Calculated properties

At the the RPA on the spins' coupling (on r²SCAN+U's orbitals) level, RbBaMnO4 (space group Pnma) (remark: too small to rank the orders) shows a lead of parallel spins by the RPA of -2 meV per magnetic atom.
At the the RPA on the spins' coupling (on r²SCAN+U's orbitals) level, Li2MnSiO4 (space group Pmn21) (remark: too small to rank the orders) shows a lead of parallel spins by the RPA of -4 meV per magnetic atom.
At the the RPA on the spins' coupling (on r²SCAN+U's orbitals) level, sarcopside-type Ni3P2O8 (remark: too small to rank the orders) shows a lead of parallel spins by the RPA of -3 meV per magnetic atom.